formula & system & method & remark & transition level below conduction band (+1/-1) [eV] \\
\hline
F_O defect in melt-quenched amorphous InGaZnO$_4$ (quench rate: 3 K/ps) & original local environment of the O site: 1 Ga at 1.88 Å, 2 Zn at 2.02 and 2.10 Å, 1 In at 2.29 Å & HISS & a learned potential made the glass; not checked against measurements; one site in one model; the ion has left its site, so it's more like an interstitial near a neutral vacancy & -0.40 \\